BaAgScTe₃ (Cmcm, no. 63) by r2SCAN+rVV10 → nearest neighbours (Ag–Te) 2.75 Å, nearest neighbours (Sc–Te) 3.01 Å, nearest neighbours (Ba–Te) 3.46 Å
Ba₂RhSb (Amm2, no. 38) by r2SCAN+rVV10 → interband ε2 (0.5 eV) 6.2, interband ε2 (0.75 eV) 5.6, interband ε2 (1 eV) 5.8, interband ε2 (1.25 eV) 12, interband ε2 (1.5 eV) 19, interband ε2 (2 eV) 14
YCu₆Zn₆ (Immm, no. 71) by DFT-r2SCAN → interband ε2 (0.5 eV) 178, interband ε2 (0.75 eV) 93, interband ε2 (1 eV) 52, interband ε2 (1.25 eV) 28, interband ε2 (1.5 eV) 18, interband ε2 (2 eV) 12
MgZrAu₂ (Fm3̄m, no. 225) by DFT-r2SCAN → reflectance (450 nm) 34 %, reflectance (550 nm) 44 %, reflectance (633 nm) 49 %, reflectance (650 nm) 49 %
C₇H₅Cl₂NS (P2₁/c, no. 14) by r2SCAN+rVV10 → volume 13 Å³ per atom
Sc₃RhGaAl₂Sn₂ (Amm2, no. 38) by DFT-r2SCAN → mean Bader charge (Sc) 1.50 e, mean Bader charge (Rh) -2.93 e, mean Bader charge (Ga) -0.26 e, mean Bader charge (Al) 1.30 e, mean Bader charge (Sn) -1.95 e
HoRu3B2 (P6/mmm) by DFT-r2SCAN → interband ε2 (0.5 eV) 57, interband ε2 (0.75 eV) 45, interband ε2 (1 eV) 52, interband ε2 (1.25 eV) 47, interband ε2 (1.5 eV) 20, interband ε2 (2 eV) 14
Mg3IrCu2 (P-3m1) by DFT-r2SCAN → mean Bader basin volume (Mg) 5.4 Å³, mean Bader basin volume (Ir) 31.3 Å³, mean Bader basin volume (Cu) 21.1 Å³
Tm₂Cu(SO₄)₂(TeO₃)₂ (P1̄, no. 2) by DFT-r2SCAN → elastic constant (C45) 5.8 GPa, elastic constant (C46) -3.5 GPa, elastic constant (C56) 1.7 GPa
Pt₁₅CuZn₄ (P4/mmm, no. 123) by DFT-r2SCAN → states at the Fermi level per eV per atom of its element (Pt 5d) 0.85, states at the Fermi level per eV per atom of its element (Cu 3d) 0.27, states at the Fermi level per eV per atom of its element (Zn 3d) 0.017
Rb4Np3O10 (I4/mmm) by DFT-HSE06 → theoretical band gap 0.0 eV
Sc₂Se₃ (scandium(III) selenide) (C2/m, no. 12) by DFT-r2SCAN → elastic constant (C11) 106 GPa, elastic constant (C12) 25.0 GPa, elastic constant (C13) 28.2 GPa, elastic constant (C22) 109 GPa, elastic constant (C23) 28.8 GPa, elastic constant (C33) 92.4 GPa